With GGA-PBEsol, we obtain for MnFe2Co (P3m1) a lattice constant a of 2.433 Å, a lattice constant c of 7.734 Å, a density of 9.445 g/cm³, a mean distance to the nearest neighbour of 2.380 Å and a shortest distance between two atoms of 2.372 Å. With HSE06@PBE, we obtain for a (010) slab of ordered Na0.5Li0.5SbSe2 (Cm) (11.5 Å thin film) an ionization potential of 5.05 eV. With r²SCAN, we obtain for the Si_i (q = 0) defect in Y2Sc2Si3 (P-6m2) (28-atom supercell, referenced to the pure elements) (remark: doubtful: it includes the strain energy of another functional's geometry) a defect formation energy of -0.47 eV. Calculations on ordered Al0.25In0.75Sb (P-43m) with HSEsol (remark: doubtful: it includes the strain energy of another functional's geometry) yield an energy of mixing from AlSb and InSb in the F-43m structure of 2.995 meV/atom. With GGA-PBE, we obtain for a (101) slab of dicobalt boride (I4/mcm) (8.1 Å thin film) a work function of 4.69 eV. Calculations on AlBN2 (P3m1) (-2% biaxial strain in the (0001) plane, indexed on the ordered cell) with GGA-PBEsol yield a computed widest gap near the Fermi level of 3.422 eV and a computed gap between filled and empty levels of 3.422 eV. Calculations on a (110) slab of zinc-blende Si0.5Sn0.5 (d_slab = 8.6 Å, hydrogen termination) with GGA-PBE yield an ionization potential of 4.62 eV. With PET-OMat-S (machine-learned potential), we obtain for the (010) surface of In3Al2PAs4 (Cm) (4.2 Å film) a surface energy of 0.46 J/m².